Calculated properties

r2SCAN+rVV10 gives CaAu$_4$Bi$_4$ (I4/m, tetragonal) a bulk elastic modulus of 55 GPa. hybrid DFT (HSE06) predicts that RbBeTiTe$_3$ (P2$_1$/m, monoclinic) has a computed electronic band gap of 0.8 eV. DFT (r2SCAN) predicts that Ti$_8$Ga$_2$C$_3$N$_3$ (P-3m1, trigonal) has an atomic volume of 12 Å³/atom. DFT (r2SCAN) predicts that Ti$_3$Ir$_2$In$_3$ (P-62m, hexagonal) has an average net Bader charge per Ti atom of 1.42 e, an average net Bader charge per Ir atom of -1.81 e and an average net Bader charge per In atom of -0.21 e. r2SCAN+rVV10 predicts that C$_7$H$_{10}$N$_2$O$_6$ (P2$_1$, monoclinic) has an average Bader volume of C of 7.3 Å3, an average Bader volume of H of 3.7 Å3, an average Bader volume of O of 16.2 Å3 and an average Bader volume of N of 13.6 Å3. hybrid DFT (HSE06) gives Y$_3$NCl$_6$ (P-1, triclinic) a computed E$_g$^dir of 5.05 eV and a computed E$_{gap}$ with SO coupling of 4.96 eV. r2SCAN+U+rVV10 shifted to the HSE06 gap gives Cs$_2$WI$_2$Cl$_4$ (I4/mmm, tetragonal) a computed E$_{onset}$ − E$_g$ of 1.92 eV, a lowest photon energy with direct absorption coefficient α$_{dir}$ ≥ 10 μm⁻¹ of 3.45 eV, an α at 589 nm (direct transitions only) of 0.20 per μm and an ideal solar cell efficiency for a 0.5 μm thick absorber with direct absorption only of 3.7 %. DFT (r2SCAN) predicts that NaCaLaF6 (P3) has a computed E$_g$^dir of 7.46 eV. DFT (r2SCAN) gives Sc$_3$Ge (P4$_2$/n, tetragonal) a J$_s$ of 0.20 T and a DOS spin polarization at E$_F$ of -1 %. DFT (r2SCAN) predicts that Y$_2$AgAl (P4/mmm, tetragonal) has a ρλ product along the least favorable axis of 20.4 ×10⁻¹⁶ Ω m². DFT (r2SCAN) predicts that rocksalt YSe (Fm-3m, cubic) has an Y 4d PDOS at E$_F$ (states/eV/Y atom) of 0.83 and a Se 4p PDOS at E$_F$ (states/eV/Se atom) of 0.080. DFT (r2SCAN) predicts that Sc$_2$RhAg (P4/mmm, tetragonal) has an electronic DOS at the Fermi energy of 0.69 per eV per atom. DFT (r2SCAN) gives Fe$_2$SbAs$_3$ (Pm, monoclinic) an average Bader volume of Fe of 11.5 Å3, an average Bader volume of Sb of 21.9 Å3 and an average Bader volume of As of 19.3 Å3. DFT (r2SCAN) gives Sc3PtIn2 (Cmmm) a d$_{NN}$(Sc–Pt) of 2.71 Å and a d$_{NN}$(Sc–In) of 2.96 Å. r2SCAN+rVV10 predicts that EuInI$_3$ (Cmcm, orthorhombic) has a magnitude of m$_s$(Eu) with SOC of 6.90 μ_B and a total spin magnetic moment with spin-orbit coupling of 6.98 μB per formula unit. DFT (r2SCAN) gives Ba$_2$RuRhGa$_6$ (Immm, orthorhombic) an E$_f$ of -0.6 eV atom⁻¹.